Simulation summary

DD-PBE0 on HSE06 geometries gives a Be-on-Ga substitution next to an As-site vacancy (Be$_{Ga}$–V$_{As}$) in zincblende GaAs (charge +1, spin 1/2, about Cs symmetry, nucleus: As with 4 Ga at 2.45 to 2.47 Å, 2.46 Å from the atom with the most spin, mean of 2 alike) (remark: this charge is never the stable one; the isotropic part lacks core polarization) a Fermi contact hyperfine constant of ⁷⁵As of 21.5 MHz and an axial component T of the As-75 hyperfine tensor (A∥ = a$_{iso}$ + 2T) of 12.4 MHz.